Computed values

With GGA-PBEsol, we obtain for Ni5CoCu4Bi2 (space group No. 8) a ΔH_f of 0.17 eV/atom.
Calculations on Ca3Fe2O6 (space group No. 167) with r²SCAN yield a ΔH_f of -2.51 eV/atom.
Calculations on NiPt4Al5 (space group No. 156) with r2SCAN+rVV10 (remark: doubtful: it includes the strain energy of another functional's geometry) yield a ΔH_f of -0.49 eV/atom.
With LAK, we obtain for SnPtS4 (space group No. 13) (remark: doubtful: it includes the strain energy of another functional's geometry) a ΔH_f of -0.51 eV/atom.
Calculations on Ag2HfBr5I (space group No. 107) with r2SCAN+rVV10 yield a ΔH_f of -1.06 eV/atom.
Calculations on CsKLaBiS4 (space group No. 10) with r2SCAN+D3(BJ) (remark: doubtful: it includes the strain energy of another functional's geometry) yield a ΔH_f of -1.60 eV/atom.
Calculations on Ag2InAlSSe3 (space group No. 1) with PET-OMAD-S (machine-learned potential) yield a ΔH_f of -0.50 eV/atom.
With optB88-vdW, we obtain for Sr3Ir (space group No. 182) (remark: doubtful: it includes the strain energy of another functional's geometry) a ΔH_f of -0.24 eV/atom.
With SOGGA, we obtain for Pb4SSe3 (space group No. 65) a ΔH_f of -0.51 eV/atom.
With HSE, we obtain for MgCuSSe (space group No. 160) (remark: doubtful: it includes the strain energy of another functional's geometry) a ΔH_f of -0.68 eV/atom.
Calculations on HfTiV2Se2Te6 (space group No. 1) with r2SCAN+D3(BJ)-ATM (remark: doubtful: it includes the strain energy of another functional's geometry) yield a ΔH_f of -0.76 eV/atom.
With OFR2, we obtain for PbBi3O7 (space group C2221) (remark: doubtful: it includes the strain energy of another functional's geometry) a ΔH_f of -1.10 eV/atom.